crystal & space group & case & theory & result \\
\hline
Sn4Pb4CuAu & C2 & (001)-plane biaxial strain: -1% & DFT-PBE & electronic DOS in a window of about ±0.2 eV centered on the Fermi energy 0.479 states/eV per atom; ΔE vs. the undeformed cell 1.294 meV atom⁻¹; direction-averaged in-plane stress σip (positive for tension) -0.758 GPa \\
SnZnTe2 & R-3m & at 2 GPa & MACE-MPA-0 (machine-learned potential) & mean atomic volume 26.9 Å^3/atom \\